{"formula": "a-Si2N2O with 1.7 NH2/nm², 3.4 OH/nm² and 3.4 NH/nm²", "case": "C atom (bonded to 3 H and C) of intact adsorbed butanal, 0.85 nm⁻² coverage", "xc": "r2SCAN ΔSCF on r2SCAN+rVV10 geometries", "remark": "its lab check passed, but had no case like this; one small patch, and a learned potential made the glass; the surface is metastable, as it has a lower form", "core-level C 1s binding energy (from the vacuum level of the adsorbate-free surface, calibrated to one measured line) [eV]": 289.93}
{"formula": "chlorine-passivated (2×1) reconstruction of the germanium (001) surface, outside the reaction site", "case": "reaction Si3H8(g) → Si2H5* + SiH3* (dissociative adsorption) at the two atoms of one dimer (bare Ge and bare Ge), 2.56 nm² supercell", "xc": "transition-state theory on HSE06-D3(BJ)//r2SCAN+rVV10", "remark": "r2SCAN+rVV10 missed its lab check on barriers; one fragment hasn't reached its own site", "log10 of the rate constant of crossing the barrier in s⁻¹ (from the adsorbed state, 300 °C)": 8.2, "log10 of the rate constant of crossing the barrier in s⁻¹ (from the adsorbed state, 400 °C)": 8.7, "log10 of the rate constant of crossing the barrier in s⁻¹ (from the adsorbed state, 500 °C)": 9.1}